Computed values

Formula & Space group & Case & Functional & Heat of solution of Os [eV] & Heat of solution of Os at saturation [eV] & Change of volume by one atom of Os [Å³] \\
\hline
orthorhombic Ti$_{3}$B$_{4}$ & Immm, orthorhombic & Os as a dilute alloying solute & DFT (r2SCAN) & -0.13 & 1.22 & -4.6 \\
B31 NiSi & - & Os as a dilute alloying solute & DFT (r2SCAN) & -0.49 & 0.53 & 5.7 \\
monoclinic Nb$_{2}$V$_{2}$C$_{3}$ & C2/m, monoclinic & Os as a dilute alloying solute & DFT (r2SCAN) & 1.57 & 2.25 & 1.0 \\
Ti3InC2 & P63/mmc & dilute Os solute & DFT-PBEsol & 0.56 & 0.60 & -3.4 \\
orthorhombic Nb$_{5}$B$_{6}$ & Cmmm, orthorhombic & Os as a dilute alloying solute & DFT (r2SCAN) & 0.99 & 1.06 & -4.0 \\
Ti4MoC5 & R-3m & dilute Os solute & DFT (r2SCAN) & 1.41 & 1.41 & -1.6 \\
cubic TiTa$_{3}$C$_{4}$ & Pm-3m, cubic & Os as a dilute alloying solute & DFT (r2SCAN) & 2.53 & 2.53 & 0.0 \\
hexagonal Nb$_{5}$N$_{6}$ & P6$_{3}$/mcm, hexagonal & Os as a dilute alloying solute & DFT (r2SCAN) & 1.96 & 1.96 & -1.0 \\